Computed values

Crystal  Space group  Case  Functional  Remark  Result
Cu  Fm$\bar{3}$m  ordered alloy formed by replacing 1 out of every 16 Cu atoms with Mn, Cu$_{15}$Mn (neutral, Im-3m), loaded in tension along [110] with the transverse and shear stresses relaxed  r²SCAN  -  transverse strain (along [001], at 1% tensile strain) -0.8 %; transverse strain (along [001], at 2.5% tensile strain) -2.1 %; transverse strain (along [001], at 5% tensile strain) -4.5 %; transverse strain (along [001], at 6.2% tensile strain) -5.8 %; transverse strain (along [001], at 6.9% tensile strain) -6.6 %; transverse strain (along [001], at 7.5% tensile strain) -7.3 %
intermetallic IrAl  Pm$\bar{3}$m  diffusion of interstitial Ar  RPBE + harmonic transition-state theory on rescaled r2SCAN geometries and vibrations  not checked against measurements; the real crystal is probably full of vacancies, unlike this ideal one; the small cell strains the interstitial, raising its energy; the small cell strains the saddle, raising its energy; most of the impurity would be trapped at vacancies, so a measured diffusivity would be lower  log10 of the diffusivity in m²/s (100 °C) -11.1; log10 of the diffusivity in m²/s (400 °C) -9.3; log10 of the diffusivity in m²/s (800 °C) -8.4; activation energy of diffusion (Arrhenius slope at 400 °C) 0.31 eV; log10 of the diffusion prefactor D0 in m²/s (400 °C) -7.0
amorphous In-Ga-Zn-O (In:Ga:Zn = 3:2:1)  -  O atom (bonded to 2 Ga and 1 Zn; 3.41 Å from the defect) at an O vacancy (charge +2; the missing O was bonded to 1 In, 1 Ga and 2 Zn; nearest metals Ga at 2.3 Å, Zn at 2.3 Å, Zn at 2.5 Å, In at 2.6 Å and Zn at 3.1 Å)  r²SCAN  such values missed their lab check; a learned potential made the glass  quadrupole coupling C_Q of ¹⁷O 5.40 MHz; field-gradient asymmetry η 0.41
atomic F on a single HfS$_2$ sheet (1T polytype, isolated adatom)  -  -  HSE06//r2SCAN+rVV10  the same calculation in r2SCAN+rVV10 missed its lab check on barriers; the program warned about an electronic state; may depend on the cell and k-mesh  hopping diffusion barrier in the easiest direction 0.858 eV